First-principles data

At the r²SCAN level, Ti-site vanadium in rhombohedral BaTiO3 shows a distance between V and its nearest neighbor O in the -2 charge state of 2.09 angstrom and a V dopant offset from the lattice site at q = -2 of 0.14 angstrom. At the HSE level, Y-site vanadium in yttrium aluminum garnet (Y3Al5O12) shows a distance between V and its nearest neighbor O in the -1 charge state of 2.16 angstrom and a V dopant offset from the lattice site at q = -1 of 0.44 angstrom.